Within PBEsol, randomly placed W atoms on Ir sites in Ir (Fm-3m) (5.8 per 100 lattice sites) is found to have a Fermi-level DOS per atom of 0.86 states/(eV atom). As-substituted InP (F-43m, P-site dopant fraction 6.25%, dopant concentration 1.2×10²¹ cm⁻³) (periodic array of neutral dopants, at the undoped r2SCAN+rVV10 lattice, no spin-orbit coupling) was studied in LAK on r²SCAN geometries (remark: not checked against measurements), where its free carriers per dopant in the host bands equals 0.00. Within HSE06, a substitutional Rh impurity at the Li site in LiNbO3-type LiTaO3 (remark: a charge may not be stable) is found to have a free-to-bound emission linewidth at 300 K (hole capture in charge state +1) of 0.79 eV. Within HSE06, F_i near the a-Al2O3/a-InGaZn4O7 interface (5.3 Å into the amorphous Al2O3 from interface 1, bonded to 2 Al at charge +1, bonded to 1 Al at charge -1) (remark: one site in one model; includes a wider rearrangement of the stack; involves a charge at which the stack's own anions bond to each other; its depth differs with its charge; this method missed its lab check) is found to have a spacing of the (q/q−1) and (q+1/q) charge transition levels, U_eff = ε(q/q−1) − ε(q+1/q), at q = 0 of -0.05 eV.